DFT results

Within PW91, Ti$_2$AlSi$_2$Ge (C2, #5) is found to have a density of states within about 0.4 eV of the Fermi level of 0.565 states/eV per atom and an energy of mixing from TiSiGe and TiAlSi in the Fdd2 structure of -9.387 meV/atom.
WMoSe3Te (C2/m) was studied in rev-vdW-DF2, where its mean electron effective mass equals 0.54 electron masses.
Within GGA-PBE, neutral iron on the platinum site (FePt) (next to 4 Fe, 4 Pt and 4 Sc) in ScTaFe$_3$Pt$_3$ (P$\bar{4}$m2, #115) (biaxially strained by -1% in the (001) plane, cell of 32 atoms) is found to have a density of states within about 0.4 eV of the Fermi level of 0.740 states/eV per atom, a spin polarisation near the Fermi level of -76.51 %, a net spin moment of the cell of 24.64 μB and a largest spin moment on one atom of 2.274 μB.
Within r2SCAN+SOC, SnPtSe$_4$ (C2/m, #12) is found to have a density of states within about 0.2 eV of the Fermi level of 0.074 states/eV per atom.
A carbon-for-nitrogen substitution (CN) (site 1 of 3) in SrSi$_6$N$_8$ (Imm2, #44) (dopant: C, 12.5%) was studied in r²SCAN, where its net spin moment of the cell equals 1 μB and its largest spin moment on one atom equals 0.361 μB.
Within HSE06+D3(BJ), GeSi$_2$O$_6$ (C2, #5) is found to have a calculated widest gap near the Fermi level of 6.715 eV and a calculated gap between filled and empty levels of 6.715 eV.
Within LDA (VWN), the (110) face of ordered Zr$_{0.5}$Ti$_{0.5}$N (P4/mmm, #123) (11.0 Å thin film) is found to have a density of states within about 0.2 eV of the Fermi level of 0.421 states/eV per atom.
Within PBE+D3(BJ), a 2D form of GdYBr$_6$ (C2, #5) (2 monolayers) is found to have a mean distance to the nearest neighbour of 2.801 Å, a height between the outermost atoms of 9.626 Å and a mean spacing of the layers of 6.399 Å.
Within GGA-PBE, ordered Ba$_{0.5}$Sr$_{0.25}$Ca$_{0.25}$ZrO$_3$ (I4/mmm, #139) is found to have a formation energy of -3.24 eV per atom.
The (100) surface of FeCoPt (Imm2) (5.3 Å film) was studied in SevenNet-0 (machine-learned potential), where its surface energy equals 2.11 J/m².
Within GGA-PBE, the (100) surface of Na2TeO3 (Pma2) (21.2 Å film) is found to have an ionization potential of 4.18 eV.
GeBiSbTe4 (R3m) was studied in DFT-LDA, where its volume equals 30.3 Å³ per atom.